Calculated properties

Crystal & Case & Method & Remark & Result \\
\hline
amorphous SiO2 with 4.1 F per nm² & etch step (*O)SiF3 + Cl2(g) → *OCl + SiClF3(g) (Cl2 breaking the last Si-O back bond; once the site has reacted with 2 HF), at a site where one Si atom starts bonded to F at 1.56, F at 1.57, F at 1.57, O at 1.60 Å, 1.45 nm² cell & ωB97M-V//r2SCAN+rVV10 with a CCSD(T) cluster correction & not checked against measurements; a better way to the gas may need less; one patch of a glass that a learned potential made; one site of one small amorphous model; the surface is metastable, as it has a lower form & energy of the desorbed gaseous product relative to its adsorbed state 0.29 eV \\
amorphous Si₃N₄ functionalized with NH₂ (4.3/nm²) and NH (4.3/nm²) & etch step (*N)2(*NH)SiF + HF(g) + NH3(g) → (*N)(*NH)SiF2 + *NH + NH3(g) (HF breaking the Si-N back bond (to *N), with NH3 as the proton's relay), at the Si that starts bonded to F at 1.61, N at 1.70, N at 1.78 and N at 1.82 Å, whose 1.78 Å bond breaks, 1.16 nm² cell & r2SCAN+rVV10 & not checked against measurements; a better way to the gas may need less; its edge-sharing tetrahedra may be unusually reactive; one patch of a glass that a learned potential made; one site of one small amorphous model; other bonds change too; the surface is metastable, as it has a lower form & energy required to desorb the volatile reaction product 0.26 eV \\